Computed values

1. RuNbO5 (P21/c): r2SCAN+rVV10 D_calc 5.67 g/cm3, ΔE vs. competing phases 58 meV atom⁻¹, cohesive energy per atom 5.90 eV atom⁻¹, D(EF) 0.24 per eV per atom
2. tetragonal Cu2GeO4 (P4/nmm): r2SCAN+U D_calc 5.05 g/cm3
3. LiCo3Ni4H2 (P-3m1), (0001) surface: DFT-r2SCAN E_surf 1.08 J/m^2
4. AuAl5Si4 (Cmcm): DFT-r2SCAN atomic volume 18.6 A^3/atom
5. HfRu2Te6 (Pm): r2SCAN+rVV10 D_calc 8.38 g/cm3, cohesive energy per atom 4.39 eV atom⁻¹, D(EF) 0.159 per eV per atom
6. rhombohedral MoCuAsS (R3m): r2SCAN+rVV10 atomic volume 16.3 A^3/atom
7. orthorhombic Fe2WO6 (Aea2): r2SCAN+U calculated minimum direct band gap 2.20 eV
8. cubic Cu3Mg2GaO8 (P4_332): DFT-r2SCAN D_calc 5.06 g/cm3, ΔE vs. competing phases 23 meV atom⁻¹, cohesive energy per atom 4.45 eV atom⁻¹
9. Hf3TiN (C2/m): DFT-r2SCAN D_calc 11.26 g/cm3, ΔE vs. competing phases 90 meV atom⁻¹, cohesive energy per atom 6.49 eV atom⁻¹, D(EF) 0.96 per eV per atom
10. rhombohedral hexaiododisilane (SiI3) (R-3), (10-17) face: DFT-r2SCAN E_surf 0.03 J/m^2
11. triclinic GdZrO4 (P-1): DFT-r2SCAN D_calc 6.26 g/cm3, ΔE vs. competing phases 70 meV atom⁻¹, cohesive energy per atom 6.90 eV atom⁻¹
12. orthorhombic Zr3Be3Si2B (Cmcm): DFT-r2SCAN bulk modulus B 153 GPa
13. orthorhombic Co6InN3 (Pmmm): DFT-r2SCAN heat of formation 0.15 eV atom⁻¹
14. triclinic Bi3NiO6 (P-1): r2SCAN+U+rVV10 heat of formation -1.18 eV atom⁻¹
15. SrV3In5 (P4/nmm): DFT-r2SCAN maximum on-site magnetic moment 1.71 μB, spontaneous magnetization 0.01 T, modulus of the electron spin polarization P(EF) 4 %
16. ZnV2O6 (Pbcn): r2SCAN+rVV10 D_calc 4.90 g/cm3, ΔE vs. competing phases -19 meV atom⁻¹, cohesive energy per atom 5.56 eV atom⁻¹ [experimental value: ZnV2O6 (C2): density 4350 kg/m³, or 4.35 g/cm³]